How well do first-principles methods describe MgBe13 (Fm-3c)?

Density
- calculated, r²SCAN+rVV10: 1.84 g/cm³
- calculated, r2SCAN: 1.83 g/cm³
- measured: 1.79 g/cm³ (298 K)